DFT results

SiMe3(OEt) adsorbed on bare Ru(0001), not dissociated, surface concentration 0.99E14 cm-2 by rev-vdW-DF2 (remark: at best metastable, as a reacted form is lower in r2SCAN+rVV10) => shortest O-Ru bond length between adsorbate and surface 2.40 Å